Calculated properties

| compound | symmetry | system | method | remark | result |
|---|---|---|---|---|---|
| Ho2Ni2In | Cmmm | - | r2SCAN | - | per-atom electron population of the occupied Ho(5d) states 2.2; band center ε_5d − EF of occupied Ho states -2.34 eV; per-atom electron population of the occupied Ni(3d) states 8.9; band center ε_3d − EF of occupied Ni states -1.94 eV; per-atom electron population of the occupied In(5s) states 1.2; band center ε_5s − EF of occupied In states -5.76 eV |
| rhombohedral AgRhS2 | No. 160 | - | r2SCAN | - | modulus of rigidity 28.3 GPa; Young's modulus E 77.3 GPa; negative ratio of transverse to axial strain 0.37; ρ_calc 6.28 g cm⁻³; bulk modulus of elasticity 97.5 GPa; universal elastic anisotropy (AU) 0.95 |
| monoclinic Cu2FeF6 | No. 14 | - | r²SCAN+U | - | computed minimum direct band gap 0.31 eV |
| hexagonal Sc3RhPd2Sn3 | No. 189 | - | r2SCAN | metallic, and in good metals electrons carry most of the heat | Pugh's ratio B/G 2.14; speed of longitudinal sound waves 4.99 km s⁻¹; shear-wave speed cs 2.68 km s⁻¹; mean sound velocity vm 2.99 km s⁻¹; Debye temperature θD 333 K; glass limit of κ_lat 0.81 W/(m K) |
| orthorhombic La2Mg4NiAg | No. 38 | - | r2SCAN | - | interband imaginary permittivity ε″ at 0.5 eV 65; interband imaginary permittivity ε″ at 0.75 eV 47; interband imaginary permittivity ε″ at 1 eV 30; interband imaginary permittivity ε″ at 1.25 eV 25; interband imaginary permittivity ε″ at 1.5 eV 31; interband imaginary permittivity ε″ at 2 eV 22 |
| BaGdZn3GaO7 | P63mc | - | r2SCAN | - | per-atom electron population of the occupied Ba(5p) states 5.9; occupied Ba 5p band center relative to the valence band maximum -11.68 eV; per-atom electron population of the occupied Gd(5d) states 1.2; occupied Gd 5d band center relative to the valence band maximum -2.85 eV; per-atom electron population of the occupied Gd(4f) states 7.1; occupied Gd 4f band center relative to the valence band maximum -2.13 eV |
| monoclinic V4Mo2Ga3C3 | No. 15 | - | r2SCAN | - | average QTAIM charge of V 1.22 e; average QTAIM charge of Mo 0.83 e; average QTAIM charge of Ga -0.51 e; average QTAIM charge of C -1.68 e |
| monoclinic Li2ScPuS4 | No. 10 | - | HSE06 | - | computed band gap 1.41 eV |
| orthorhombic Ba3SrAs2N | No. 71 | - | r²SCAN+rVV10 | - | average QTAIM charge of Ba 1.30 e; average QTAIM charge of Sr 1.40 e; average QTAIM charge of As -1.85 e; average QTAIM charge of N -1.59 e |
| tetragonal Y2Rh5As2 | No. 123 | - | r2SCAN | metallic, and in good metals electrons carry most of the heat | Pugh's ratio B/G 2.27; speed of longitudinal sound waves 5.10 km s⁻¹; shear-wave speed cs 2.69 km s⁻¹; mean sound velocity vm 3.00 km s⁻¹; Debye temperature θD 347 K; glass limit of κ_lat 0.88 W/(m K) |
| Sr2GdRuO6 | P21/c | 155Gd Mössbauer spectrum | r2SCAN | - | Gd Mössbauer isomer shift with respect to a source in SmPd3 0.44 mm/s; eQV_zz(Gd) 0.95 mm/s; gadolinium electric field gradient (Vzz) 2.15 ×10²¹ V/m² |
| orthorhombic Ag6Au5Bi | No. 65 | - | r2SCAN | - | unscreened plasma frequency 5.61 eV; RMS Fermi velocity 8.74 ×10⁵ m/s; electrical resistivity times electron MFP 14.4 ×10⁻¹⁶ Ω m²; smallest principal plasma frequency 4.96 eV; maximum plasma frequency 6.04 eV; figure of merit ρλ along the optimal transport axis 12.6 ×10⁻¹⁶ Ω m² |
| C20H18N4O15P2V4 | P-1 | - | r²SCAN+rVV10 | - | valence band effective density of states Nv at 300 K 1.4e+21 cm^-3; separation of the two highest valence bands in the VBM spin channel 1.31 eV |
| Li6MgO4 | P42/nmc | - | r2SCAN | - | distance to the convex hull 19 meV atom⁻¹; cohesive energy 4.19 eV/atom; ρ_calc 2.21 g cm⁻³ |
| hexagonal RaPtO3 | No. 186 | - | HSE06 | - | computed band gap 3.68 eV |
| monoclinic TlCeNiSe3 | No. 11 | - | r²SCAN+rVV10 | - | average QTAIM charge of Tl 0.61 e; average QTAIM charge of Ce 1.81 e; average QTAIM charge of Ni 0.47 e; average QTAIM charge of Se -0.96 e |